DFT results

Ag11Sb in P-3m1, (20-21) surface by r²SCAN -> work function φ 4.50 eV
Y2BiO2 in I4/mmm, no. 139, (101) face by r²SCAN+rVV10 -> work function φ 4.01 eV
Pd4P in Cmmm, no. 65, (010) face by r²SCAN -> work function φ 4.98 eV
LaThN2 in R-3m, no. 166, (10-17) face by GGA-PBE -> work function φ 2.09 eV